Calculated properties

According to r2SCAN, tetragonal ordered Hf0.5Ti0.5FeIrAl (space group P-4m2, No. 115) has an energy above the convex hull of 33 meV atom⁻¹, a cohesive energy (E_coh) of 5.97 eV per atom, a density ρ of 11.65 g cm⁻³ and a formation energy E_f calculated with spin–orbit coupling (SOC) of -0.741 eV per atom. At the r2SCAN+rVV10 shifted to the HSE06 gap level, monoclinic Pr3OsI3 (space group P21/m, No. 11) (remark: 4f levels left out) shows a theoretical energy difference ΔE (absorption onset minus band gap) of 0.05 eV, a photon energy at which the direct absorption coefficient reaches 10 μm⁻¹ of 0.54 eV, a direct absorption coefficient at 589 nm of 19 per μm and an ideal solar conversion efficiency of a 0.5 micron thick PV cell without phonon-assisted absorption of 9.8 %.